Calculated properties

NbN2 (Immm) was studied in r2SCAN meta-GGA, where its net spin moment equals 0.00 μB per atom.
Bi3Cu3Ni2 (Cmcm) was studied in r2SCAN+rVV10, where its net spin moment equals 0.00 μB per atom.
Within r2SCAN meta-GGA, TiP (F-43m) is found to have a V/N of 21.2 Å3/atom.
ScSi (Cmcm) was studied in the RPA on the volume (on r2SCAN's orbitals), where its V_0 (RPA) equals 18.88 Å3/atom.
Within r2SCAN meta-GGA, Sc2Mg2BaN4 (P4/m) is found to have a formation energy of -1.39 eV/atom.
GeRuSiO6 (P21) was studied in r2SCAN meta-GGA, where its maximum local magnetic moment equals 0.99 μ_B and its spontaneous magnetization equals 0.00 T.
Hf2GeO6 (C2/c) was studied in r2SCAN meta-GGA, where its formation energy equals -3.14 eV/atom.
Bi3Pd2YSr (Cmcm) was studied in r2SCAN meta-GGA, where its mass density equals 8.58 g/cm³, its signed distance to the hull of all other phases (positive above) equals 176 meV per atom, its E_coh equals 3.65 eV/atom and its DOS at E_F equals 0.60 per eV per atom.
MnRh3Sb4 (Aem2) was studied in r2SCAN+rVV10, where its maximum local magnetic moment equals 3.51 μ_B, its spontaneous magnetization equals 0.00 T, its spin polarization ratio at the Fermi energy (absolute value) equals 0.00 % and its magnetic energy difference ΔE = E_other − E_FM (lowest-energy other order) equals -39.9 meV per magnetic atom.
Within r2SCAN meta-GGA, VGaO4 (10-10) (P3121) (remark: perhaps lowered by a distortion) is found to have a surface energy σ of 0.84 J/m2.
VIr2O7 (P21/c) was studied in r2SCAN+rVV10, where its formation energy equals -1.45 eV/atom.
Within r2SCAN+rVV10, Cr2SiOSe4 (R3m) is found to have a mass density of 4.56 g/cm³, a signed distance to the hull of all other phases (positive above) of 51 meV per atom, an E_coh of 4.38 eV/atom and a DOS at E_F of 0.02 per eV per atom.
Mg3SbN (P63/mmc) was studied in r2SCAN meta-GGA, where its mass density equals 4.06 g/cm³, its signed distance to the hull of all other phases (positive above) equals 41 meV per atom and its E_coh equals 3.21 eV/atom.
Rh3V5 (210) (P-4m2) was studied in r2SCAN meta-GGA, where its surface energy σ equals 2.63 J/m2.
Nb2Fe3Sn (P63/mmc) (double counting: fixed, bands: r2scan, kelvin: 600) was studied in r2SCAN+DMFT at 600 K with a fixed double counting, where its share of the density of states projected onto magnetic ions at the poorer gap edge in dynamical mean-field theory (0 if there is no gap or a wide band sets it) equals 0.00 %.
Mn4NH3 (Pm-3m) (double counting: fixed, bands: pbesol, kelvin: 600) was studied in PBEsol+DMFT at 600 K with no U on the anions and a fixed double counting, paramagnetic, where its charge gap of the paramagnetic DMFT solution equals 0.0 eV, its maximum persistent local magnetic moment along one axis in the paramagnetic state (DMFT) equals 3.25 μ_B and its largest equal-time local moment along one axis in DMFT equals 3.47 μ_B.